Calculated properties

Formula, Symmetry, Case, Functional, Remark, Result, measured
SnGeN2, Ima2, +1% biaxial strain in the (001) plane, DFT-PBE, -, m_h* (harmonic average over directions) 0.654 m0; energy relative to the unstrained structure 1.742 meV per atom; mean in-plane stress (negative in compression) 2.106 GPa, -
orthorhombic Eu3Fe2Rh6B6, Fmmm, -, PBE+U, -, unit cell dimension a 5.492 Å; unit-cell parameter b 9.894 Å; c-axis length 16.84 Å, -
orthorhombic Ag3LiS2, Ibam, +1.5% uniaxial strain along [100], PBE0@PBE, -, computed bandgap energy 3.11 eV, -
MgTiCo6C2, P4/mmm, -, MACE-MPA-0 (machine-learned potential), -, formation energy from the elements -0.18 eV atom⁻¹, -
C15 ZrFe2, -, -1.5% uniaxial strain along [110], optB88-vdW, -, magnetization M 0.91 μ_B/atom, "unstrained ZrFe2 (cubic Laves, Fd-3m): saturation moment per atom = 1.04 μB (polycrystal, 4.2 K, saturation magnetization)"
tetragonal HfZr3O8, P-4m2, +1.6% uniaxial strain along [110], DFT (r2SCAN), -, energy relative to the unstrained structure 3.727 meV per atom; axial stress under uniaxial loading (tensile positive) 6.965 GPa, -
rhombohedral Sc3InN4, R-3m, "+1.6% biaxial strain in the (0001) plane, other dimensions held", DFT-PBE, -, average distance from each atom to its closest neighbor 2.294 Å; shortest bond length from N to its first coordination sphere 2.273 Å; distance from N to its farthest first-shell neighbor 2.355 Å, -
PbO2, -, 2D sheet, HSE06@PBE, -, ionisation energy 9.33 eV, -
LiBiV2O7, C2, -, DFT (r2SCAN), -, computed direct band gap 2.699 eV, -
orthorhombic HgGa2S4, Ama2, +2.4% biaxial strain in the (001) plane, PET-OMAD-S (machine-learned potential), -, energy relative to the unstrained structure 3.161 meV per atom; mean in-plane stress (negative in compression) 0.952 GPa, -
rhombohedral CoNiO4, R-3m, "-4.5% uniaxial strain along [11-20], other dimensions held", PBE+D3(BJ), -, density of states within about 0.2 eV of the Fermi energy 0.380 states/eV per atom; spin polarisation near the Fermi level -78.06 %; largest single-site spin moment (m_max) 0.749 μB; energy relative to the unstrained structure 21.27 meV per atom; axial stress under uniaxial loading (tensile positive) -14.69 GPa, -
KInBr2, P-3m1, -, PET-MAD-S 1.6 (machine-learned potential), -, B_0 17 GPa, -
trigonal Cd4Hg2SSe5, P3m1, +1% uniaxial strain along [0001], HSE06+D3(BJ), -, computed direct band gap 0.766 eV, -
monoclinic MnWO4, P2/c, +1.5% biaxial strain in the (100) plane, DFT-PBEsol, -, distance from W to its farthest first-shell neighbor 2.134 Å; out-of-plane strain normal to (100) -1.526 %, -
rhombohedral Li2TaNbO6, R3, +2.4% biaxial strain in the (0001) plane, DFT-PBE, -, computed bandgap energy 3.51 eV, -
wurtzite GaAs, -, "-2.25% uniaxial strain along [11-20], other dimensions held", PET-MAD-S 1.6 (machine-learned potential), -, energy relative to the unstrained structure 4.569 meV per atom; axial stress under uniaxial loading (tensile positive) -2.924 GPa, -
SnGeSeS3, P1, -, GW (G0W0 from PBE), -, computed bandgap energy 2.88 eV, -
Ba3CaBr8, Pm-3m, -, DFT (LDA), -, m_h* (harmonic average over directions) 0.893 m0, -
PbO, -, 2D sheet, DFT-PBE, -, computed bandgap energy 2.50 eV, -
trigonal Cd3S2Te, P3m1, -, PBE0, -, computed bandgap energy 1.26 eV, -
PbFCl, P4/nmm, on the lattice of BaFCl, DFT-PBE, without LO-TO splitting, highest Γ-point phonon frequency 255 cm-1, -
ZrTe2, -, "2D sheet, on the lattice of TiTe2", DFT (LDA), -, average distance from each atom to its closest neighbor 2.835 Å; distance between the outermost atomic planes 3.824 Å; average Zr-site bond length (6 nearest neighbors) 2.835 Å, -
GeBi2Te4, -, 2D sheet, DFT-PBEsol, -, computed bandgap energy 0.28 eV, -
wurtzite MgSe, -, -, MACE-MPA-0 (machine-learned potential), -, lowest zone-center optical phonon frequency (negative if imaginary) 59.31 cm-1, -